DFT results

We ran RPBE on r²SCAN geometries on bismuth impurity atoms dissolved in cubic ruthenium aluminide (Pm3̄m, #221) (rich limits set by the pure elements or spontaneous vacancies, ignoring other compounds) (remark: the same calculation in r2SCAN missed its lab check; this route is in doubt) and found that its equilibrium activation energy of diffusion by Al vacancies, from its most stable site (Ru-rich) is 4.85 eV and its equilibrium activation energy of diffusion by Al vacancies, from its most stable site (Al-rich) is 7.61 eV.
We ran optB86b-vdW on r²SCAN geometries on dissolved W in NbAl3 (I4/mmm) (rich limits set by the pure elements or spontaneous vacancies, ignoring other compounds) (remark: the same calculation in r2SCAN missed its lab check; this route is in doubt) and found that its equilibrium activation energy of diffusion by Al vacancies, from its most stable site (Nb-rich) is 2.84 eV and its equilibrium activation energy of diffusion by Al vacancies, from its most stable site (Al-rich) is 5.64 eV.
When osmium impurity atoms dissolved in cubic scandium trialuminide (Pm3̄m, #221) (rich limits set by the pure elements or spontaneous vacancies, ignoring other compounds) is calculated with PBEsol on r²SCAN geometries (remark: the same calculation in r2SCAN missed its lab check), the equilibrium activation energy of diffusion by Al vacancies, from its most stable site (Al-rich) is 3.87 eV and the equilibrium activation energy of diffusion by Al vacancies, from its most stable site (Sc-rich) is 3.24 eV.
When magnesium impurity atoms dissolved in cubic rhodium aluminide (Pm3̄m, #221) (rich limits set by the pure elements or spontaneous vacancies, ignoring other compounds) is calculated with RPBE on r²SCAN geometries (remark: the same calculation in r2SCAN missed its lab check), the equilibrium activation energy of diffusion by Al vacancies, from its most stable site (Rh-rich) is 2.03 eV and the equilibrium activation energy of diffusion by Al vacancies, from its most stable site (Al-rich) is 3.62 eV.
When bismuth impurity atoms dissolved in tetragonal titanium trialuminide (I4/mmm, #139) (rich limits set by the pure elements or spontaneous vacancies, ignoring other compounds) is calculated with RPBE on r²SCAN geometries (remark: the same calculation in r2SCAN missed its lab check; this route is in doubt), the equilibrium activation energy of diffusion by Al vacancies, from its most stable site (Ti-rich) is 2.24 eV and the equilibrium activation energy of diffusion by Al vacancies, from its most stable site (Al-rich) is 2.76 eV.